First-principles data

Q: What does transition-state theory on RPBE give for isolated Cu_ad on Rh(111) with a 1/4 ML O adlayer (remark: not checked against measurements; the added element's arrangement is assumed; the prefactor is assumed, and may be tenfold off)?
A: The single-path hopping rate in the most favourable direction at 25 °C is 620000 s⁻¹, the single-path hopping rate in the most favourable direction at 100 °C is 2e+07 s⁻¹, the single-path hopping rate in the most favourable direction at 250 °C is 1.1e+09 s⁻¹ and the single-path hopping rate in the most favourable direction at 400 °C is 1.1e+10 s⁻¹.

Q: What does transition-state theory on r2SCAN+rVV10 give for a single Zr adatom on Ru(0001) (remark: this method missed its lab check on barriers; the program warned about an electronic state)?
A: The single-path hopping rate in the most favourable direction at 25 °C is 460000 s⁻¹, the single-path hopping rate in the most favourable direction at 100 °C is 1e+07 s⁻¹, the single-path hopping rate in the most favourable direction at 250 °C is 3.6e+08 s⁻¹ and the single-path hopping rate in the most favourable direction at 400 °C is 2.6e+09 s⁻¹.

Task: estimate the transition-state theory on RPBE with r2SCAN+rVV10's prefactor result for a single P atom adsorbed on W(100) (remark: the same calculation in r2SCAN+rVV10 missed its lab check on barriers).
Answer: single-path hopping rate in the most favourable direction at 25 °C 5.4e-16 s⁻¹, single-path hopping rate in the most favourable direction at 100 °C 2.5e-10 s⁻¹, single-path hopping rate in the most favourable direction at 250 °C 0.00073 s⁻¹ and single-path hopping rate in the most favourable direction at 400 °C 2.8 s⁻¹

Task: estimate the transition-state theory on PBEsol with r2SCAN+rVV10's prefactor result for a lone Au atom adsorbed on Cu(110) with both in-plane lattice constants expanded by 3% (remark: not checked against measurements).
Answer: single-path hopping rate in the most favourable direction at 25 °C 480000 s⁻¹, single-path hopping rate in the most favourable direction at 100 °C 9.6e+06 s⁻¹, single-path hopping rate in the most favourable direction at 250 °C 2.9e+08 s⁻¹ and single-path hopping rate in the most favourable direction at 400 °C 1.9e+09 s⁻¹

Q: What does transition-state theory on PBEsol with r2SCAN+rVV10's prefactor give for a single H atom adsorbed on Mo(211) (remark: the same calculation in r2SCAN+rVV10 missed its lab check on barriers)?
A: The single-path hopping rate in the most favourable direction at 25 °C is 1.3e+08 s⁻¹, the single-path hopping rate in the most favourable direction at 100 °C is 1.3e+09 s⁻¹, the single-path hopping rate in the most favourable direction at 250 °C is 1.9e+10 s⁻¹ and the single-path hopping rate in the most favourable direction at 400 °C is 8.4e+10 s⁻¹.

Q: What does transition-state theory on PBEsol with r2SCAN+rVV10's prefactor give for a single Ti adatom on Ta(110) under 3% of biaxial tension (remark: not checked against measurements; functionals disagree on its spin)?
A: The single-path hopping rate in the most favourable direction at 25 °C is 1.1e+06 s⁻¹, the single-path hopping rate in the most favourable direction at 100 °C is 2e+07 s⁻¹, the single-path hopping rate in the most favourable direction at 250 °C is 5.7e+08 s⁻¹ and the single-path hopping rate in the most favourable direction at 400 °C is 3.6e+09 s⁻¹.